{"compound": "Y2SbO5", "space_group": "P-1, No. 2", "method": "r2SCAN+rVV10", "enthalpy of formation [eV per atom]": -3.1}
{"compound": "K2MgSn", "space_group": "P63/mmc, No. 194", "method": "r²SCAN", "modulus of rigidity (G) [GPa]": 12, "Young's modulus (Y) [GPa]": 29}
{"compound": "TiSnSi", "space_group": "P-1, No. 2", "method": "r²SCAN", "enthalpy of formation [eV per atom]": -0.4}
{"compound": "Cr4Si", "space_group": "R-3m, No. 166", "method": "r²SCAN", "cell volume per atom [Å³/atom]": 12}
{"compound": "NdInVN3", "space_group": "P4/nmm, No. 129", "method": "PET-OMat, harmonic, on a structure that the potential relaxed and DFT didn't", "MLIP-predicted lowest ω_opt(Γ) (< 0 if imaginary) [cm-1]": -165, "ML-potential frequency of the top Gamma-point phonon excluding the LO shift [cm-1]": 775, "phonon ω_min over cell-doubling q (ML potential, < 0 if imaginary) [cm-1]": -167, "MLIP minimum phonon frequency ω_min (negative if imaginary, otherwise 0) [cm-1]": -167, "highest phonon frequency from a machine-learned interatomic potential [cm-1]": 800}
{"compound": "V9GaSn2(0001) surface", "space_group": "P-3c1, No. 165", "method": "r²SCAN", "surface formation energy [J m⁻²]": 2.1}
{"compound": "CuFeSc2O5", "space_group": "P-6m2, No. 187", "method": "LDA+U, by the generalised Bloch theorem", "spin-spiral period length 2π/q via the generalized Bloch theorem (GBT) [angstrom]": 5}
{"compound": "La2WO5(O2)", "space_group": "Pbca, No. 61", "method": "r2SCAN+rVV10", "net spin moment [μB per atom]": 0.0}